Calculated properties

With HSE06-D3(BJ) on r2SCAN+rVV10 geometries, we obtain for a parallel bilayer of H-MoTe2 midway between AbA BcB and AbA CaC stacking (out-of-plane pressure of 4 GPa, stacking labeled bottom to top, anions in uppercase) (remark: not checked against measurements; sensitive to the layer spacing, which this method didn't relax) a stacking energy (enthalpy) relative to AbA BcB of 85.14 meV per unit cell.
Calculations on a parallel bilayer of WSe2 with its upper layer shifted 5/12 of the cell's long diagonal from AbA AbA stacking (under a vertical pressure of 4 GPa, sites lettered from the bottom, anions in capitals, AbA BcB is at 1/3) with r2SCAN+rVV10 (remark: not checked against measurements) yield a stacking energy (enthalpy) relative to AbA BcB of 21.03 meV per unit cell, a distance from the top atomic plane of the lower layer to the bottom atomic plane of the upper layer of 2.973 Å and an electrostatic potential step Δφ across the slab (vacuum above minus below) of -62.9 mV.
With r2SCAN+rVV10, we obtain for a parallel bilayer of WS2 with its upper layer shifted 1/6 of the cell's long diagonal from AbA AbA stacking (under a vertical pressure of 2 GPa, sites lettered from the bottom, anions in capitals, AbA BcB is at 1/3) (remark: not checked against measurements) a stacking energy (enthalpy) relative to AbA BcB of 76.60 meV per unit cell, a distance from the top atomic plane of the lower layer to the bottom atomic plane of the upper layer of 3.246 Å and an electrostatic potential step Δφ across the slab (vacuum above minus below) of -14.9 mV.